## Sb5Se8 (001) surface (F-43m), film 17.5 angstroms in thickness
HSEsol results
remark: doubtful: the cells may differ in a second way, such as a distortion that only some of them made, so their differences needn't come from the stated change
vacuum work function: 4.7 eV

## AgCu5 (Cmmm), (100) surface, 10.9 Å film
r2SCAN+SOC results
vacuum work function: 4.5 eV

## NbMo2Se4Te2, W substituting for Mo (next to 6 Se) in a sheet, 1 in 6
PBEsol results
remark: doubtful: the cells may differ in a second way, such as a distortion that only some of them made, so their differences needn't come from the stated change
vacuum work function: 5.1 eV

## Mg5In2Sn2, (001) thin film, ≈12-Å-thick layer, indices in the ordered crystal's lattice basis
HISS results
vacuum work function: 3.7 eV